DFT results

## MgV2O5 (space group Cmcm), start: r²SCAN
G0W0 from r²SCAN results
band gap by G0W0 from r2SCAN: 3.51 eV
least direct gap within one spin by G0W0 from r2SCAN: 3.53 eV
splitting of the conduction edge between the spins by G0W0 from r2SCAN: 0.00 eV
splitting of the valence edge between the spins by G0W0 from r2SCAN: 0.00 eV

## MgVO3 (space group Cmcm), start: r²SCAN
G0W0 from r²SCAN results
band gap by G0W0 from r2SCAN: 3.59 eV
least direct gap within one spin by G0W0 from r2SCAN: 3.60 eV
splitting of the conduction edge between the spins by G0W0 from r2SCAN: 0.00 eV
splitting of the valence edge between the spins by G0W0 from r2SCAN: 0.00 eV